Calculated properties

formula; space group; case; theory; remark; result
TaRuCo; P63/mmc, #194; -; SG4; without LO-TO splitting; top optical phonon 272 cm⁻¹
BaPtO3; P63mc, #186; -; r2SCAN meta-GGA; -; "mean electronic relative permittivity 4.690; long-wavelength refractive index (mean over directions) 2.166; birefringence (extraordinary less ordinary index) 0.553"
ordered Mo0.5W1.5Ta; P-3m1, #164; -; r2SCAN meta-GGA; -; computed band gap 0.00 eV
AlSBr; C2/m, #12; -; HSE06+BSE; -; "binding energy of the lowest direct exciton 0.890 eV; refractive index at 589 nm with excitons 2.034"
Ga2PSb; R3m; -1.2% biaxial strain in the (0001) plane; r2SCAN meta-GGA; without LO-TO splitting; top optical phonon 360 cm⁻¹
LaYSe4; C2/m, #12; -; WC; doubtful: it includes the strain energy of another functional's geometry; energy of formation -1.67 eV per atom
1T-TiS2; -; +1.12% shear strain between [11-20] and [1-100]; r²SCAN+D3(BJ)-ATM; -; "energy relative to the unstrained cell 0.464 meV/atom; shear stress 0.685 GPa"
Ca4ZnO5; I4, #79; +3.6% shear strain between [001] and [110]; MACE-MPA-0+D3(BJ) (machine-learned potential); without LO-TO splitting; top optical phonon 441 cm⁻¹
CdSiBi2; I-42d, #122; +2% uniaxial strain along [100], other dimensions held; DFT-LDA; -; computed band gap 0.00 eV
MgAl2Se4; I-42m; +3% biaxial strain in the (001) plane; r2SCAN meta-GGA; without LO-TO splitting; top optical phonon 396 cm⁻¹
KNaLiVSe4; I-4, #82; -; r²SCAN-L; -; hole mass (harmonic mean over directions) 0.984 m_e
CaSc2O4; Fd-3m, #227; -; r²SCAN+D3(BJ); -; hole mass (harmonic mean over directions) 1.556 m_e
GdCuO2; R-3m, #166; -; optB88-vdW+U; -; net moment 1.75 μB per atom
Zr3Ni; P4/mmm, #123; -; PBEsol+DMFT; -; "largest lasting moment of a d shell in the paramagnet 0.074 μB; largest instantaneous moment of a d shell 1.035 μB; mass enhancement of the quasiparticles 1.080"
ScAgSn2; P4/mmm, #123; -; PET-OMAD-S (machine-learned potential); -; "shear modulus (Hill average) 27.71 GPa; Young's modulus (Hill average) 74.28 GPa; elastic constant C11 103.4 GPa; elastic constant C12 74.28 GPa; elastic constant C13 53.16 GPa; elastic constant C33 130.5 GPa"
HfZr2Pt3Sn3; Amm2, #38; -; r2SCAN meta-GGA; -; volume 19.8 Å³ per atom